PtNiGeSi in Pmn21, +1.6% (100) biaxial strain by SCAN -> density of states within about 0.2 eV of the Fermi level 0.311 states/eV per atom